GaZn2AgS4 (No. 39)
functional: DFT-r2SCAN
formation enthalpy: -0.78 eV atom⁻¹

PtMo3B4 (No. 47)
functional: optB86b-vdW
remark: doubtful: it includes the strain energy of another functional's geometry
formation enthalpy: -0.36 eV atom⁻¹